{"compound": "Zn4S3Se", "space_group": "Pm", "system": "+1.5% strain along [001], no Poisson relaxation", "method": "r2SCAN meta-GGA", "hole mass (harmonic mean over directions) [m_e]": 0.438, "energy relative to the unstrained cell [meV/atom]": 1.484, "uniaxial stress, positive in tension [GPa]": 1.699}
{"compound": "MgSrLi2P2O8", "space_group": "P-3", "method": "DFT (PBE)", "remark": "doubtful", "hole mass (harmonic mean over directions) [m_e]": 5.834}
{"compound": "GeSi11", "space_group": "C2", "method": "DFT-LDA", "hole mass (harmonic mean over directions) [m_e]": 0.211}
{"compound": "Y2Se3", "space_group": "Pnma", "method": "rev-vdW-DF2", "hole mass (harmonic mean over directions) [m_e]": 0.473}
{"compound": "Mg3Na2Te4", "space_group": "P-43m", "method": "DFT-LDA", "hole mass (harmonic mean over directions) [m_e]": 0.484, "shear modulus (Hill average) [GPa]": 8.44, "Young's modulus (Hill average) [GPa]": 23.12, "elastic constant C11 [GPa]": 41.95, "elastic constant C12 [GPa]": 23.63}
{"compound": "HfSiC2", "space_group": "P63mc", "method": "DFT (PBE)", "hole mass (harmonic mean over directions) [m_e]": 0.420}
{"compound": "SiO2", "space_group": "Pccn", "method": "optB88-vdW", "remark": "doubtful", "hole mass (harmonic mean over directions) [m_e]": 2.198}
{"compound": "AlInO3", "space_group": "R-3c", "method": "DFT (PBE)", "hole mass (harmonic mean over directions) [m_e]": 1.829, "shear modulus (Hill average) [GPa]": 70.84, "Young's modulus (Hill average) [GPa]": 187.9, "elastic constant C11 [GPa]": 309.2, "elastic constant C12 [GPa]": 209.7}